DFT results

## a-InGaZnO4, Ga atom (bonded to 4 O; 3.05 Å from the defect) at interstitial H (charge +1; as a hydroxyl; nearest metals In at 2.4 Å, In at 2.6 Å, Ga at 2.9 Å, In at 3.0 Å and Ga at 3.1 Å)
LAK on r2SCAN geometries results
remark: such values missed their lab check; a learned potential made the glass
⁷¹Ga quadrupolar coupling constant C_Q: -23.0 MHz